r2SCAN+rVV10 predicts that pseudomorphic Re on bare cubic TaN(100) (remark: this method missed its lab check on wetting; includes a change of the substrate itself; a soft, vacancy-free slab, unlike the real crystal) has an energy cost per atom of growing monolayer 3 from strain-free bulk metal of 0.15 eV.